Computed values

According to MACE-MPA-0 (machine-learned potential), a (001)-oriented surface of CoNiAl$_{2}$ (Cmcm) (4.1 Å thick film) has a surface energy of 1.9 J/m². According to MACE-MPA-0 (machine-learned potential), a (100)-oriented surface of marcasite-type NiAs$_{2}$ (11.8 Å thick film) has a surface energy of 1.2 J/m². At the DFT (PBEsol) level, a (100)-oriented surface of VMnC (I-4m2) (3.9 Å thick film) (remark: doubtful) shows a surface energy of 2.2 J/m². According to MACE-MPA-0 (machine-learned potential), a (11-20)-oriented surface of L11 CuNi (R-3m) (7.4 Å thick film) has a surface energy of 2.1 J/m².